Computed values

- NaLiTeS3 (P21/m): r2SCAN meta-GGA b-axis hole effective mass 0.56 mₑ, effective mass of holes in a direction inclined at 2° to [101] 1.5 mₑ, effective mass of holes in a direction inclined at 17° to [10−1] 10 mₑ
- Br1 I3 Ti1 (P2_1/m): r²SCAN+rVV10 avg. Bader vol. (Ti) 11.4 Å^3, avg. Bader vol. (I) 50.9 Å^3, avg. Bader vol. (Br) 42.2 Å^3
- Ba3 P1 Pt1 (P2_1/c): r²SCAN+rVV10 average QTAIM charge of Ba 1.15 e, average QTAIM charge of Pt -1.58 e, average QTAIM charge of P -1.88 e
- Mg2 Ni1 Pt1 Zn2 Zr2 (P-4m2): r2SCAN meta-GGA ε2 at 3 eV excluding the intraband (Drude) term 14, ε2 at 5 eV excluding the intraband (Drude) term 9.1
- Ir5 Ni1 Rh6 (Cmmm): r2SCAN meta-GGA Fermi-level density of states g(EF) in the presence of SOC 1.05 per eV per atom, cohesion energy calculated with SO coupling 5.68 eV/atom
- Au1 In1 (P6_3/mmc): r2SCAN meta-GGA Au 5d orbital occupancy per atom 9.6, DOS-weighted average of E − EF over occupied Au 5d states -4.99 eV, In 5s orbital occupancy per atom 1.4, DOS-weighted average of E − EF over occupied In 5s states -5.33 eV, In 5p orbital occupancy per atom 2.0, DOS-weighted average of E − EF over occupied In 5p states -3.43 eV
- nickel monotelluride (P4/nmm): HSE06 hybrid DFT computed Eg 0.0 eV
- C16H12K2O6 (P2_1/c): r²SCAN+rVV10 b-axis hole effective mass 4.8 mₑ
- Co2 Pd1 Ti5 Zr2 (P4/mbm): r2SCAN meta-GGA zz component of the Zr electric-field-gradient tensor in its principal axis system -5.93 ×10²¹ V/m², electric field gradient asymmetry η at the zirconium nucleus 0.51, absolute value of the nuclear quadrupole coupling constant of zirconium 25.2 MHz, highest nuclear quadrupole resonance frequency of zirconium 7.24 MHz, zz component of the Co electric-field-gradient tensor in its principal axis system 8.30 ×10²¹ V/m², electric field gradient asymmetry η at the cobalt nucleus 0.24
- C24H38Cu4I6N4O4 (P-1): r²SCAN+rVV10 C11 21.5 GPa, C12 14.1 GPa, C13 5.3 GPa, C22 22.4 GPa, C23 9.0 GPa, C33 26.1 GPa
- As3 Cs1 Hg2 Mg2 (P-4m2): r²SCAN+rVV10 mh* (ab plane) 0.83 mₑ, effective hole mass along the crystallographic c axis 4.6 mₑ
- Cl6 Cr1 K2 Pb1 (P-1): r²SCAN+U+rVV10 shifted to the HSE06 gap E_onset (direct absorption, α = 1/μm) 2.94 eV, computed absorption onset energy minus bandgap 0.16 eV, E_onset (direct absorption, α = 10/μm) 4.69 eV, direct absorption coefficient at 589 nm 0.00 per μm, η_max of an ideal 0.5 μm thick solar cell (direct transitions only) 2.2 %
- Ag3 Bi2 Se6 Sn1 (C2/m): r2SCAN meta-GGA zz component of the Bi electric-field-gradient tensor in its principal axis system 1.61 ×10²¹ V/m², electric field gradient asymmetry η at the bismuth nucleus 0.72, absolute value of the nuclear quadrupole coupling constant of bismuth 16.4 MHz, highest nuclear quadrupole resonance frequency of bismuth 2.62 MHz, zz component of the Sn electric-field-gradient tensor in its principal axis system -0.55 ×10²¹ V/m², electric field gradient asymmetry η at the tin nucleus 0.88
- In1 La1 Y2 (Immm): r2SCAN meta-GGA R at λ = 450 nm 53 %, R at λ = 550 nm 55 %, R at λ = 633 nm 57 %, R at λ = 650 nm 57 %
- O2 Rb3 Tl1 (Pmmn): r²SCAN + SOC valence-band spin-splitting energy 0.00 meV, spin-splitting coefficient αVB 0.00 eV Å, conduction-electron spin splitting 0.00 meV, k-linear conduction-band spin-splitting coefficient 0.00 eV Å
- Ba2 Bi4 In2 Mg1 (C2/m): r²SCAN+rVV10 unscreened Drude plasma energy 3.52 eV, smallest principal Drude plasma energy ħω_p 1.10 eV, position of the lowest plasmon resonance 10.89 eV, percentage of solar radiation absorbed by an opaque slab 51 %, T_vis of a 10 nm film 23 %, hyperbolic bandwidth 0.61 eV